First-principles data

| compound | space group | system | method | remark | result |
|---|---|---|---|---|---|
| InGaZnO4 with an amorphous structure | - | O atom (bonded to 2 In, 1 Ga and 1 Zn; 3.62 Å from the defect) at interstitial H (charge -1; as a hydroxyl; nearest metals Zn at 2.2 Å, Zn at 2.4 Å, In at 2.8 Å, Ga at 2.9 Å and Zn at 3.1 Å) | HSE06 on r2SCAN geometries | such values missed their lab check; a learned potential made the glass; metals trap two of the electrons, and in HSE06 such forms are almost never as stable as charge +1; includes a lasting rearrangement of the glass | nuclear quadrupole coupling constant C_Q of ¹⁷O -2.72 MHz |
| a-SiO2 slab with 4.1 surface OH per nm² | - | reaction hexyne → C6H10(HO)* (in which the surface's Si-O bond parts, with what it took from the surface in brackets; hexyne = 3-hexyne), surface cell area 1.45 nm², p = 10 Pa | transition-state theory on rev-vdW-DF2//r2SCAN+rVV10 | this method missed its lab check on sticking probabilities; one patch of a glass that a learned potential made; the slab has a lower form; with estimated vibrations | log10[k(250 °C)/s⁻¹] for the adsorbed precursor state reacting -6.5 |
| hydroxylated m-HfO2(-111) with terminal and bridging OH coverages of 2.3 and 2.3 nm⁻² | - | surface Hf atom (bonded to 6 O, and to O of the adsorbate; 1.8 Å below the adsorbate-free surface's top heavy atom; one of 2 alike) beside reacted acetylacetone (enol) (split into C5H7O2 (on Hf) and H (on O)), 0.76 nm⁻² coverage | r2SCAN+rVV10 | other products may be lower | length of the shortest hafnium–oxygen bond 2.06 Å; longest Hf–O bond length 2.28 Å; length of the Hf-O bond to the adsorbed species 2.23 Å |
| amorphous In-Ga-Zn-O (In:Ga:Zn = 1:1:2) | - | O atom (bonded to 1 In, 1 Ga and 1 Zn; 2.79 Å from the defect) at an O vacancy holding one H (charge +1; as H on metal; the missing O was bonded to 1 In and 2 Zn; nearest metals Zn at 1.8 Å, In at 2.0 Å, Zn at 2.8 Å, Zn at 2.9 Å and Zn at 3.0 Å) | DFT (r2SCAN) | such values missed their lab check; a learned potential made the glass | nuclear quadrupole coupling constant C_Q of ¹⁷O 6.26 MHz; asymmetry η_Q of the quadrupole coupling tensor 0.20 |
| diamond-cubic Ge | Fd-3m | vacancy of Ge next to a vacancy of Ge, at the measured lattice, charge -3, spin 1/2, about C1 symmetry, nucleus: Ge with 3 Ge at 2.48 to 2.52 Å, 3.29 Å from the atom with the most spin | hybrid DFT (HSE06) | probably depends on the cell's size; sensitive to the k-mesh; the isotropic part lacks core polarization | isotropic hyperfine coupling A_iso of the ⁷³Ge nucleus -130 MHz; anisotropic ⁷³Ge hyperfine coupling constant b (A∥ = a + 2b) -6.14 MHz |
| reaction Mo((CH3)3CN)2(N(CH3)2)2* → Mo(CH3C(CH2)(CH3)N)((CH3)3CN)(N(CH3)2)2* + H* on Mo(110) precovered with 14.3 Zn per nm² | - | simulation cell of 1.75 nm² in the surface plane | RPBE//rev-vdW-DF2 | - | E_TS relative to the gas-phase reactant 3.76 eV |
| H-covered Si(001)-(2×1) with rebonded SB step edges, apart from the reacting sites | - | reaction Si3H8(g) → Si2H5* + SiH3* (dissociative adsorption) at the two atoms of the upper terrace's last dimer (bare Si and bare Si), 4.73 nm² slab cell | r2SCAN+rVV10 | - | newly formed Si–Si bond length in the product (shorter of two) 2.34 Å; newly formed Si–Si bond length in the product (longer of two) 2.36 Å |
| scission of surface-bound RhH(PF3) into surface-bound RhH and PF3 on Rh(111) | - | - | r2SCAN+rVV10//rev-vdW-DF2 | this method puts whole depositions too far uphill; a ligand is bound by another atom than usual; the slab's lower magnetic state isn't used | reaction energy at infinite separation of the adsorbed species 0.14 eV |